DFT results

Q: What does DFT (r2SCAN) give for CaY<sub>4</sub>Si<sub>3</sub>O<sub>13</sub> (P6<sub>3</sub>, #173)?
A: The strongest Raman line is 870 cm-1, the strongest Raman line percent of area is 18, the strongest Raman line efficiency is 31 ×10⁻⁹ per cm per sr, the total Raman efficiency is 180 ×10⁻⁹ per cm per sr and the mean electronic permittivity is 3.39.